formula & symmetry & case & method & remark & result \\
\hline
reaction SiH3N(CH3)2* → N(CH3)2* + SiH3* on Si-terminated CoSi2(111) precovered with 4.0 (Cp) per nm² & - & A = 1.49 nm² & harmonic transition-state theory on r2SCAN+rVV10//rev-vdW-DF2 & the same calculation in rev-vdW-DF2 missed its lab check on clean surfaces' barriers; an adsorbed state may be short-lived; the layer has a lower arrangement that the search missed; the barrier may be too high, as the path starts above the reactants' lowest state; the barrier may be too low, as DFT didn't follow the whole path; may be too fast, as any rise to the separated fragments isn't counted & log10 of the forward rate constant in s⁻¹ at 200 °C -11.4; log10 of the forward rate constant in s⁻¹ at 300 °C -7.2; log10 of the forward rate constant in s⁻¹ at 400 °C -4.2 \\
gas-phase reaction Si(CH$_3$)$_3$(N(CH$_3$)$_2$) + CH$_3$SH → Si(CH$_3$)$_3$(SCH$_3$) + HN(CH$_3$)$_2$ & - & - & ωB97M-V//ωB97X-D3(BJ) & this method missed its lab check on activation energies; part of the path wasn't followed, so the barrier may be higher & activation enthalpy ΔH‡ at 298 K for the singlet pathway from isolated reactants 80.5 kJ/mol \\
N3≡Ga• dangling bond near the SiO$_2$/Al$_{0.25}$Ga$_{0.75}$N polar-face interfaces & - & 0.6 Å into the Al0.25Ga0.75N from interface 1, the metal face, (0001), of Al0.25Ga0.75N against SiO2, total charge 0, reaction: among the atoms of Ga-H + HF, a step that breaks Ga-H and F-H and forms Al-F and H-H & r2SCAN+rVV10 & one path at one site in one model; a more direct path may be much lower; an end point may not be fully relaxed; not checked against measurements & energy of the transition state with respect to a lone neutral passivated site and a free HF molecule -0.75 eV \\
OH-terminated α-cristobalite SiO$_2$(101) with 4.9 single Si-OH groups per nm² & - & band of the rock of CH3 bonded to Si (mixed with the antisymmetric Si-C stretch of CH3 bonded to Si; the 2nd highest in wavenumber of 3 such; 2 modes per cell) at the reacting site before the step O-SiMe3* + SiH(NMe2)3 → O-SiH(NMe2)2* + SiMe3(NMe2) (earlier: SiMe3(NMe2) binds at O-H and loses NMe2 as HNMe2), simulation cell of 1.6 nm² & rev-vdW-DF2 & not checked against measurements & infrared intensity I$_⊥$ (per cell, field perpendicular to the surface plane) 0.2 km/mol \\
(110) ZnF$_2$ with one additional ZnF$_2$ unit & - & reaction ZnBr* + F* + HBr(g) → ZnBr2* + HF(g) at the added Zn atom (originally bonded to 5 F), cell area 1.65 nm² & RPBE//r2SCAN+rVV10 & not checked against measurements & ligand uptake energy (negative = exothermic) -0.30 eV \\
(10-14) FeCl$_2$ & - & reaction Fe(hfac)* + Cl* → Fe vacancy + FeCl(hfac)(g) at a top Fe atom (originally bonded to 5 Cl), cell area 1.50 nm² & r2SCAN+rVV10 & not checked against measurements; includes a rearrangement of the surface; the vacancy's form may be peculiar to r2SCAN+rVV10 & ΔE$_{des}$ of the etch product 1.77 eV \\
otherwise H-passivated (110) surface of Si & - & band of the symmetric Ge-H stretch of GeH3 bonded to Ge (one mode per cell) at the reacting site after the step GeH4(g) → GeH3* + H* (at two bonded surface atoms (bare Ge and bare Ge)), simulation cell of 1.3 nm² & r2SCAN+rVV10 & the product may have lower forms & ν̃_harm 2114 cm-1; Morse-estimated fundamental ν$_{01}$ 2036 cm-1; harmonic band position after H → D exchange 1499 cm-1 \\
dipalladium silicide & P-62m, No. 189 & Pd vacancy (VPd) & r2SCAN meta-GGA & not checked against measurements; the vibrations may not be converged with the k-points; the crystal distorts easily, so it may depend on the cell; may be far off, as the crystal is nearly unstable & Vineyard attempt frequency along c 0.23 THz \\
CH$_2$OH* → CHOH* + H* step on a η2-CuAl(001) slab with Al/Cu termination, Miller indices referred to axes b < c < a & - & - & harmonic transition-state theory on RPBE//rev-vdW-DF2 & - & log10 of the forward rate constant in s⁻¹ at 200 °C -2.4; log10 of the forward rate constant in s⁻¹ at 300 °C 0.4; log10 of the forward rate constant in s⁻¹ at 400 °C 2.5; 300 °C reverse rate constant per site at unit coverages, log10(k/s⁻¹) 7.1 \\
N2 adsorbed on a free monolayer of WS2 & - & coverage 0.72 per nm², intact & RPBE-D3//r2SCAN+rVV10 & not checked against measurements & E$_{ads}$ (negative for stable adsorption) -0.12 eV \\
gas-phase dissociative electron attachment e⁻ + La(NH2)(NEtMe)2 → La(NH2)(NEtMe)⁻ + NEtMe & - & - & B2GP-PLYP-D3(BJ)//ωB97X-D3(BJ) & not checked against measurements & 0 K thermochemical threshold energy 2.91 eV \\
tetragonal P4mm BaTiO$_3$(001) ferroelectric capacitor with Cr(001) electrodes under short-circuit boundary conditions & - & 16 cation planes thick, ending in TiO2 below and BaO above, bcc Cr strained to fit the film, abrupt single-domain model, polarized away from the top interface, planes counted from the interface that the polarization points away from & r2SCAN+rVV10 & not checked against measurements & PDOS of cation plane 13 at the Fermi level 0.0026 per eV per cation; PDOS of cation plane 14 at the Fermi level 0.19 per eV per cation; PDOS of cation plane 15 at the Fermi level 0.011 per eV per cation; PDOS of cation plane 16 at the Fermi level 0.40 per eV per cation \\